First-principles data

- CoIr5 (P-62m, no. 189): DFT (r2SCAN) shear modulus 156 GPa, Young's modulus 406 GPa, Poisson ratio 0.30, density 20.5 g/cm³, hydrostatic bulk modulus 339 GPa, universal anisotropy index 0.17
- ScHfPd4Ga2 (P-6m2, no. 187): DFT (r2SCAN) unscreened plasma energy of free electrons 4.71 eV, least unscreened plasma energy over polarisations 3.24 eV, lowest plasmon 13.01 eV, sunlight absorbed by an opaque piece 44 %, daylight through a 10 nm film 44 %, width of hyperbolic range 0.00 eV
- (NH4)2VOF4 (Pna21, no. 33): r2SCAN+U+rVV10 mean Bader basin volume (N) 14.2 Å³, mean Bader basin volume (H) 2.4 Å³, mean Bader basin volume (V) 7.0 Å³, mean Bader basin volume (O) 15.5 Å³, mean Bader basin volume (F) 14.0 Å³
- Sc2AgSn4 (I4/mmm, no. 139): DFT (r2SCAN) states at Fermi level with spin-orbit coupling 0.44 per eV per atom